Crystal & Symmetry & Case & Method & Seebeck coefficient at 300 K (doping 1e+18 per cm³) [μV/K] & Seebeck coefficient at 300 K (doping 1e+19 per cm³) [μV/K] & Seebeck coefficient at 300 K (doping 1e+20 per cm³) [μV/K] \\
\hline
SrSnGeO5 & C2/c & electrons & r2SCAN with spin–orbit coupling & -359 & -173 & -50 \\